DFT results

crystal  symmetry  system  functional  ¹⁷O hyperfine coupling (Axx + Ayy + Azz)/3 [MHz]  anisotropic ¹⁷O hyperfine coupling constant b (A∥ = a + 2b) [MHz]  e²qQ/h for ¹⁷O [MHz]  site spin magnetisation (Voronoi-cell integration) [electrons]
alpha-quartz SiO2  P3_221, #154  copper-for-silicon substitution, charge 0, spin 3/2, about C2 symmetry, nucleus: O with 1 Si at 1.63 Å and 1 Cu at 1.78 Å, 1.78 Å from the atom with the most spin, mean of 2 alike  PBEsol on HSE06 geometries  -16.3  -10.3  -4.83  0.405